crystal  space group  case  functional  remark  result
an intermediate of the gas-phase ligand exchange Ir(CH3)3F3 + Al(CH3)3 → Ir(CH3)4F2 + Al(CH3)2F  -  doublet, whose only reacting bonds are the old Al-C and the new Al-F, off the path  PW6B95-D3(BJ)//ωB97X-D3(BJ)  not checked against measurements; strong spin-orbit coupling is left out  ΔH_298 with respect to the isolated reactants -196.0 kJ mol⁻¹
HfO2:Sn (Pca2₁, Sn on 6.25% of cation sites)  -  clamped to the polar phase's (111) plane at -2% biaxial strain, in its own lowest orientation, one quasi-random Hf30Sn2O64 cell  DFT-r2SCAN  not checked against measurements  smallest pseudocubic lattice constant 4.999 Å; intermediate-length cell edge in the pseudocubic setting 5.018 Å; largest of the three pseudocubic cell lengths 5.205 Å
MoP  P-6m2  free-standing 3.02 nm thick (0001) film, 19 atomic layers, both faces Mo-terminated, with 5.5 O atoms/nm² adsorbed in an ordered layer on the top face  DFT-r2SCAN  -  geometry-optimised interlayer separation (layers 1 and 2 from the top) 1.481 Å; geometry-optimised interlayer separation (layers 2 and 3 from the top) 1.651 Å; geometry-optimised interlayer separation (layers 3 and 4 from the top) 1.580 Å
heavily tantalum-doped β-Ga2O3 (C2/m) with dopants occupying 8.33% of the gallium sites (3.2×10²¹ atoms/cm³)  -  periodic array of neutral dopants, site beside 6 O, at the undoped r2SCAN lattice, site symmetry m, no spin-orbit coupling  DFT-r2SCAN  not checked against measurements; dopant states pin the Fermi level, so the carrier count is an estimate  mean energy of the third-lowest majority-spin Ta d level in the conduction band above the valence band edge 5.13 eV; bottom of the third-lowest majority-spin Ta d level in the conduction band (above the valence band edge) 5.08 eV; top of the third-lowest majority-spin Ta d level in the conduction band (above the valence band edge) 5.31 eV; fractional occupation of the third-lowest majority-channel Ta d state in the conduction band 0.0 %; share on Ta of the third-lowest majority-spin Ta d level in the conduction band 72 %
amorphous indium gallium zinc oxide with an atomic ratio of In:Ga:Zn = 10:1:1  -  In atom (bonded to 6 O; 3.92 Å from the defect) at interstitial H (charge -1; as H on metal; nearest metals In at 1.8 Å, Zn at 2.7 Å, In at 2.9 Å, In at 3.3 Å and Ga at 3.3 Å)  DFT-r2SCAN  not checked against measurements; a learned potential made the glass; the structure isn't a minimum in HSE06; usually not the lowest form at this charge; without the cell's charged background, about 0.2 eV higher per unit of positive charge; with the core hole its sign may differ  In 1s binding energy shift without final-state effects, relative to the In average in the defect-free film -0.38 eV; initial-state ΔBE(In 1s) vs. the same atom without the defect -0.16 eV
ordered Ga0.875Al0.125As  F-43m  Au dopant on an Al site (Au_Al), an ordered alloy  DFT-r2SCAN  -  Bader charge of the Au atom in charge state -1 -0.28 e; Bader charge of the Au atom in charge state -2 -0.33 e
the reaction COH* → CO* + H* on Al/Cu-terminated θ-CuAl2(101)  -  -  optB88-vdW//rev-vdW-DF2  not checked against measurements  ΔE of reaction with adsorbates at infinite separation -0.69 eV
N3Nb4  I4/mmm  Ni dopant on a Nb site (Ni_Nb), the lowest of the inequivalent sites, rich limits set by the pure elements or spontaneous vacancies, ignoring other compounds  DFT-r2SCAN  not checked against measurements  defect formation energy of dissolved Ni, Nb-rich chemical potentials, bulk Ni reference 2.26 eV; defect formation energy of dissolved Ni, N-rich chemical potentials, bulk Ni reference 0.63 eV
Si on Hf's site near the interface of HfO2/SiO2 on Si(001)  -  4.5 Å into the amorphous HfO2 from interface 3, the second interface of SiO2 with HfO2, at a site bonded to 7 O  HISS  one site in one model; shallow levels aren't counted; includes a wider rearrangement of the stack  single stable charge state over the full range of E_F in the Si gap 0.00 e
Ge  -  Bi–As complex (Bi_Ge–As_Ge), at the measured lattice, charge 0, atom: Ge with 1 As at 2.44 Å and 3 Ge at 2.45 to 2.46 Å, 2.4 Å from the defect  r²SCAN ΔSCF  such values missed their lab check; one k-point can split like atoms by about 0.3 eV  Ge 2p XPS chemical shift relative to the defect-free host 0.05 eV; initial-state term of ΔE_B(Ge 2p) (defective minus perfect crystal) 0.10 eV; final-state contribution to the Ge 2p core-level shift relative to the perfect crystal -0.05 eV
β-Ga2O3  -  Li–Fe complex (Li_i–Fe_Ga), in its lowest form at each charge  DD-r²SCAN  not checked against measurements  E(+/0) - E_VBM 3.95 eV; dε(+1/0)/dP, referenced to the VBM 13 meV/GPa; d[E_C − ε(+1/0)]/dP 32 meV/GPa
ordered Hf0.5Zr0.5O2  Pc  Sr–N complex (Sr_Hf–N_O), an ordered alloy, in its lowest form at each charge  DFT-r2SCAN  the supercell may bias an open shell's anisotropy; not checked against measurements  P_min (q = +2, E_F at VBM), lowest principal value of the elastic dipole tensor P_ij (P > 0 for expansion) 15.5 eV; middle of the three eigenvalues of the elastic dipole P, charge state q = +2, Fermi level pinned at the VBM, P > 0 for expansion 22.4 eV; largest eigenvalue of the defect force-dipole tensor at charge +2, with the Fermi level at the valence band edge (positive when the defect expands the lattice) 33.0 eV
GaN  -  Sc–Li complex (Sc_Ga–Li_Ga), net spin 1 μB at charge -1 and 0 μB at charge -2  HISS  such values missed their lab check  emission FWHM at 0 K for electron capture in charge state -1 0.49 eV; emission FWHM at 0 K for hole capture in charge state -2 0.44 eV
TiN(001)/a-Ta2O5/TiN(001) MIM structure with 5.2 added oxygen atoms per nm²  -  O atom (bonded to 2 Ta at 1.88 to 1.97 Å with an angle of 138°; 2.5 Å from the defect's centre; 4.1 Å into the amorphous Ta2O5 from the electrode's outer plane) at interstitial O (1.8 Å into the amorphous Ta2O5 from the electrode's outer plane) in a stack  r²SCAN ΔSCF  atoms' shifts narrowly missed their lab check; one small model of the interface; includes a wider rearrangement of the stack; the shift's zero is unsure by a few tenths of an eV  O 1s binding energy shift with respect to the average in defect-free amorphous Ta2O5 at 3–5.5 Å from the metal -0.21 eV
CN4Si2  Aea2  W dopant on a C site (W_C)  DFT-HSE06  -  shortest W–N bond length, q = -1 1.76 Å; off-centre displacement of the W atom at charge -1 1.23 Å; shortest W–N bond length, q = -2 1.76 Å; off-centre displacement of the W atom at charge -2 1.27 Å; shortest W–N bond length, q = -3 1.77 Å; off-centre displacement of the W atom at charge -3 1.24 Å
hydrogenated amorphous silicon, with 10% H (modelled as H12Si108)  -  reaction Si-H + H2S → Si-SH + H2 of one molecule with one Si-H bond, at one 1.49 Å bond picked for a low transition state, with the attacked Si bonded to 1 H and 3 Si, and the leaving H to 1 Si  r²SCAN+rVV10  barely checked against measurements; a learned potential made the glass; other bonds change too; probably about 0.2 eV too low, to judge by coupled cluster on molecules  activation energy E_a from the lowest-energy pre-reaction state at the bond 1.73 eV
bare Mo(110)  -  band of the rock of CH3 bonded to Mo and Si (the 3rd highest in wavenumber of 3 such; one mode per cell) at the reacting site after the step SiHMe3 → SiMe3* + H*, 1.1 nm² cell  r²SCAN+rVV10  not checked against measurements; the product may have lower forms  infrared band strength per cell for out-of-plane polarisation 0.0 km/mol
amorphous In2O3  -  In atom (bonded to 6 O at 2.06 to 2.47 Å), defect-free, quenched sample 5  LAK on r²SCAN geometries  such values missed their lab check, which had only other elements; a learned potential made the glass  ¹¹⁵In quadrupolar coupling constant C_Q 268 MHz
the reaction CH3CH2I* → CH3CHI* + H* on Ir(111) precovered with 3.1 acac per nm²  -  1.61 nm² cell, acac: acetylacetonate  rev-vdW-DF2  this method missed its lab check on clean surfaces' barriers; the layer rearranges into a higher form than its reference, and a lower one may exist; the layer rearranges into a lower form than its reference; the layer has a lower arrangement that the search missed; the search may have missed a lower arrangement of the layer  reverse reaction barrier with respect to separately adsorbed products 1.31 eV
H substituting for one Rh atom at a depth of 3.7 Å in Rh(100)  -  H sits at the side of the vacancy, whose formation is included  rev-vdW-DF2  -  height of H relative to the top atomic plane of the clean surface -4.45 Å; off-site relaxation distance of hydrogen 1.24 Å; H–Rh NN distance 1.83 Å; atoms-in-molecules (AIM) charge of hydrogen -0.07 e; largest host-lattice atomic displacement u_max 0.07 Å
chlorine-passivated Si0.5Ge0.5(100)-2×1 surface (one Cl on each dimer atom)  -  C atom (in C2H5; bonded to 2 H and C, and to Ge of the surface) of reacted GaEt3 (split into C4H10ClGa (with Cl from the slab, on Cl) and C2H5 (on Ge)), coverage 0.82 per nm²  r²SCAN ΔSCF on r²SCAN+rVV10 geometries  not checked against measurements; one random arrangement of the alloy; other products may be lower  C 1s core-level shift vs. C bonded to 2 H, C and Ga in gas-phase GaEt3 -0.02 eV; ΔE_i for C 1s relative to C bonded to 2 H, C and Ga in gaseous GaEt3 1.93 eV; final-state (screening) part of the C 1s shift (relative to C bonded to 2 H, C and Ga in gaseous GaEt3) -1.95 eV
AlN  -  Mn dopant on an Al site (Mn_Al), charge 0, spin 2, about C3v symmetry, nucleus: Al with 4 N at 1.89 to 1.90 Å, 4.35 Å from the atom with the most spin, mean of 3 alike  DFT-HSE06  the isotropic part lacks core polarization  principal ²⁷Al hyperfine coupling of smallest magnitude -0.21 MHz; principal ²⁷Al hyperfine coupling of second-largest magnitude -0.21 MHz; aluminum-27 A-tensor principal value with the largest magnitude 0.54 MHz
MgO  -  H–Sc complex (H_i–Sc_Mg), charge +1, spin 1/2, about C3v symmetry, nucleus: Sc with 1 H at 1.93 Å and 6 O at 2.11 to 2.13 Å, part of the defect, 1.93 Å from the atom with the most spin  DD-PBE0 on HSE06 geometries  this charge is never the stable one  spin density integrated over the atom's Voronoi cell 0.039 electrons
NH3 on Cp-precovered Ru(10-15) (1.8 Cp/nm²)  -  1.69 nm² cell  rev-vdW-DF2  -  net charge of the adsorbed species by Bader analysis 0.10 e; adsorption-induced work function shift Δφ -0.21 eV; highest harmonic vibrational frequency of the adsorbate 3440 cm-1
the aqueous cleavage of the Si-O bond of Si(OSiH3)2(OH)-OH (a cluster model of SiO2) by H2PO4⁻  -  3 further explicit waters, etchant at 1 mol/L, an alternative to the lowest path found, associative path  LC-ωPBE-D3(BJ)/SMD//B3LYP-D4  this method missed its lab check  activation free energy at 25 °C (largest rise from the reactants or any earlier minimum) 48.9 kJ mol⁻¹
arsenic dangling bond backed by two gallium atoms in the vicinity of the interface of Al2O3 with arsenic-terminated GaAs(001)  -  0.7 Å into the GaAs from interface 1, the upper As-terminated (001) face of GaAs against Al2O3, total charge 0, reaction: among the atoms of As-H + H2O, a step that breaks As-H and O-H and forms As-As, Al-O and H-H  RPBE  one path at one site in one model; a more direct path may be much lower; not checked against measurements  energy of the transition state with respect to a lone neutral passivated site and a free H2O molecule 0.71 eV
clean (-111) facet of m-ZrO2  -  gain peak (mostly the antisymmetric deformation of CH3 bonded to N; the higher in wavenumber of 2 such) in the infrared difference spectrum (after less before, reacting groups only, field normal to the surface, 20 cm-1 line width) of the step SiMe3(NMe2) → SiMe3* + NMe2*, 1.3 nm² cell  r²SCAN+rVV10  such values missed their lab check in r2SCAN+rVV10; the product may have lower forms  ν̃_harm 1543 cm-1
model 3 of the hollow-site C adatom (Si3≡C•) near the polar-face SiO2/4H-SiC interface  -  0.5 Å into the amorphous SiO2 from interface 1, the Si face, (0001), of 4H-SiC against SiO2, total charge 0, reaction: C• + H2 → C-H + H  r²SCAN+rVV10  one path at one site in one model; the products have a lower arrangement; the same calculation in HSE06 missed its lab check  final-state energy relative to the isolated neutral dangling bond and gas-phase H2 -0.05 eV
InP  -  H–Cd complex (H_i–Cd_In), charge 0, C3v symmetry, local vibrational mode: the 3rd highest of 3 found about its light atoms, mostly of atoms other than the defect's H, in a phonon gap  DFT-r2SCAN  its lab check passed, but had no case like this  H→D isotope shift of the defect's harmonic vibrational frequency -2.5 cm-1; harmonic H/D frequency ratio with the defect's H replaced by D 1.011
InF3(01-12)  -  reaction In* + 3 F* + 2 CH3CN(g) → In vacancy + InF3(CH3CN)2(g) at a top In atom (originally bonded to 6 F), 1.17 nm² cell  RPBE//r²SCAN+rVV10  not checked against measurements  overall reaction energy per atom removed 2.17 eV
amorphous-phase HfAl2O5  -  one H2 molecule, at one cell's bottleneck, in a ring of 4 Al, 2 Hf and 6 O atoms, centred 1.5 Å from the nearest atom of the undisturbed glass, closest contact H to O 2.08 Å  r²SCAN+rVV10  a learned potential made the glass; for the intact gas, which may also react with the glass  hop length 3.5 Å; maximum displacement of any glass atom between the initial and final states of the hop 0.8 Å; hopping barrier for that one jump from its shallower minimum, using coarser settings 0.62 eV; single-jump E_a from the more stable side (coarser settings) 0.68 eV
one S atom on free-standing monolayer h-BN with a four-atom hole (one B and its three neighbours)  -  -  r²SCAN+rVV10  r2SCAN+rVV10 missed the one such barrier measured; bonds of the sheet break open  transition-state energy E_TS for penetration (isolated-atom reference) -5.08 eV; energy at the transition state for passing through, with respect to adsorption on the pristine sheet -4.33 eV